Calculated properties

Formula & Space group & Case & Theory & Result \\
\hline
tetragonal copper selenide Cu$_3$Se$_2$ & P$\bar{4}$2$_1$m, no. 113 & (301) facet, slab: large & r²SCAN & r2SCAN-calculated hydrogen adsorption energy ΔE_H 0.20 eV; CO adsorption energy (r2SCAN) -0.80 eV; r²SCAN adsorption energy difference ΔE_H − ΔE_CO 1.00 eV \\
orthorhombic ruthenium tantalum oxide Ru$_2$TaO$_6$ & Cmmm, no. 65 & (010) facet, slab: large & r²SCAN & r2SCAN-calculated hydrogen adsorption energy ΔE_H 0.14 eV \\
cubic nickel thallium indium nitride Ni$_6$TlInN$_2$ & Fm$\bar{3}$m, no. 225 & (100) facet, slab: large & r²SCAN & r2SCAN-calculated hydrogen adsorption energy ΔE_H -0.34 eV \\
hexagonal nickel platinum silicide NiPtSi & P$\bar{6}$2m, no. 189 & (11$\bar{2}$1) facet, slab: large & r²SCAN & r2SCAN-calculated hydrogen adsorption energy ΔE_H -0.67 eV; r2SCAN-calculated sulfur adsorption energy ΔE_S -1.66 eV; r²SCAN adsorption energy difference ΔE_H* − ΔE_S* 0.99 eV \\
rhombohedral nickel zinc germanide Ni$_7$Zn$_6$Ge$_2$ & R$\bar{3}$m, no. 166 & (0001) facet, slab: large & r²SCAN & r2SCAN-calculated hydrogen adsorption energy ΔE_H -0.09 eV; CO adsorption energy (r2SCAN) -1.03 eV; r²SCAN adsorption energy difference ΔE_H − ΔE_CO 0.95 eV \\
D022 TaAl$_3$ & - & (112) facet, slab: large & r²SCAN & r2SCAN-calculated hydrogen adsorption energy ΔE_H -0.67 eV \\
orthorhombic titanium gallium silicide Ti$_2$GaSi$_3$ & Pmma, no. 51 & (001) facet, slab: large & r²SCAN & r2SCAN-calculated hydrogen adsorption energy ΔE_H -0.09 eV; CO adsorption energy (r2SCAN) -1.37 eV; r²SCAN adsorption energy difference ΔE_H − ΔE_CO 1.29 eV \\
BaCu9Ge4 & I4/mcm & (001) surface & r²SCAN & r2SCAN-calculated hydrogen adsorption energy ΔE_H -0.39 eV; OH adsorption energy (r2SCAN) -0.78 eV; r²SCAN adsorption energy difference ΔE_H − ΔE_OH 0.38 eV \\
orthorhombic ordered Cu$_3$Se$_{1.5}$S$_{0.5}$ & Cmm2, no. 35 & (001) facet, slab: large & r²SCAN & r2SCAN-calculated hydrogen adsorption energy ΔE_H 0.25 eV; CO adsorption energy (r2SCAN) -0.97 eV; r²SCAN adsorption energy difference ΔE_H − ΔE_CO 1.22 eV \\
epsilon1-Cu3Ge & Pmmn & (001) surface, slab: large & r²SCAN & r2SCAN-calculated hydrogen adsorption energy ΔE_H -0.31 eV; CH$_3$ adsorption energy (r2SCAN) 0.73 eV; r²SCAN adsorption energy difference ΔE_H − ΔE_CH$_3$ -1.04 eV \\
cubic yttrium copper oxide YCu$_3$O$_4$ & Pm$\bar{3}$n, no. 223 & (110) facet & r²SCAN & r2SCAN-calculated hydrogen adsorption energy ΔE_H -1.50 eV; r2SCAN-calculated sulfur adsorption energy ΔE_S -0.13 eV; r²SCAN adsorption energy difference ΔE_H* − ΔE_S* -1.37 eV \\
orthorhombic nickel arsenide Ni$_3$As$_5$ & Cmc2$_1$, no. 36 & (111) facet, slab: large & r²SCAN & r2SCAN-calculated hydrogen adsorption energy ΔE_H -0.14 eV; CO adsorption energy (r2SCAN) -1.18 eV; r²SCAN adsorption energy difference ΔE_H − ΔE_CO 1.04 eV \\
triclinic MoAs$_2$S & P$\bar{1}$, no. 2 & (001) facet, slab: large & r²SCAN & r2SCAN-calculated hydrogen adsorption energy ΔE_H -0.65 eV; OH adsorption energy (r2SCAN) -0.35 eV; r²SCAN adsorption energy difference ΔE_H − ΔE_OH -0.30 eV \\
orthorhombic intermetallic AgBi$_3$ & Imm2, no. 44 & (010) facet & r²SCAN & r2SCAN-calculated hydrogen adsorption energy ΔE_H 0.48 eV; r2SCAN-calculated chlorine adsorption energy ΔE_Cl -0.45 eV; r²SCAN adsorption energy difference ΔE_H* − ΔE_Cl* 0.93 eV \\
Mg3Hf4NbN8 & P-4m2 & (100) surface, slab: large & r²SCAN & r2SCAN-calculated hydrogen adsorption energy ΔE_H -0.58 eV \\
trigonal intermetallic HfRh$_2$Pt$_6$ & P$\bar{3}$1m, no. 162 & (0001) facet, slab: large & r²SCAN & r2SCAN-calculated hydrogen adsorption energy ΔE_H -0.31 eV; OH adsorption energy (r2SCAN) 0.77 eV; r²SCAN adsorption energy difference ΔE_H − ΔE_OH -1.08 eV \\